DFT results

## monoclinic C10H10Br4 (P21/c, no. 14)
r²SCAN+rVV10 results
electron effective mass: 1.00 electron masses

## tetragonal CuCmOTe (P4/nmm, no. 129)
r2SCAN results
electron effective mass: 1.50 electron masses

## bartelkeite (PbFeGe3O7(OH)2·H2O)
r²SCAN+U results
electron effective mass: 0.78 electron masses

## monoclinic RbLaSiTe4 (P21/m, no. 11)
r²SCAN+rVV10 results
electron effective mass: 0.56 electron masses

## Na8TiP4 (Fd-3m)
r2SCAN results
electron effective mass: 4.50 electron masses

## rhombohedral ordered SrSe0.5S0.5 (R-3m, no. 166)
r²SCAN+rVV10 results
electron effective mass: 0.41 electron masses

## monoclinic RbCaCrO4 (P21/m, no. 11)
r²SCAN+U results
electron effective mass: 5.00 electron masses

## monoclinic Rb2KScF6
r2SCAN results
electron effective mass: 0.55 electron masses

## NiVO4 (Imma)
r²SCAN+U results
electron effective mass: 2.70 electron masses

## 6H hexagonal perovskite Ba3SrTa2O9
r2SCAN results
electron effective mass: 2.00 electron masses

## monoclinic NaMoSiO5 (C2/c, no. 15)
r²SCAN+U results
electron effective mass: 1.50 electron masses

## monoclinic KPb2NpCl8 (P2/m, no. 10)
r²SCAN+rVV10 results
electron effective mass: 9.20 electron masses

## apatite-type Sr5(PO4)3Cl
r2SCAN results
electron effective mass: 0.50 electron masses

## TlPdF6 (P-1)
r2SCAN results
electron effective mass: 2.10 electron masses

## rhombohedral CaBiO3 (R3, no. 146)
r2SCAN results
electron effective mass: 0.70 electron masses

## orthorhombic ScOF (Fddd, no. 70)
r2SCAN results
electron effective mass: 1.90 electron masses